First-principles data

According to hybrid DFT (HSE06), stannic oxide (Fd-3m) has a computed band gap of 3.57 eV. Measurements on SnO2 (P42/mnm) find a band gap of 3.5 eV (n-type electrode).
At the hybrid DFT (HSE06) level, Cu3LiK6Si2As6 (R32) shows a computed band gap of 0.71 eV.
According to DFT (r2SCAN), Re4Ta5Ti (P4/mmm) has a computed band gap of 0.00 eV.
At the hybrid DFT (HSE06) level, SnHgRa2 (Amm2) shows a computed band gap of 0.00 eV.
According to hybrid DFT (HSE06), Cs6PdGe2S8 (P-1) has a computed band gap of 2.94 eV.
At the HSE06+D3 level, K5TeSe2 (I4/m) shows a computed band gap of 0.93 eV.
According to hybrid DFT (HSE06), WAlO4 (C2/m) has a computed band gap of 2.34 eV.
At the HSE06 with spin-orbit coupling level, SiTeSe (P21/c) shows a computed band gap of 2.03 eV.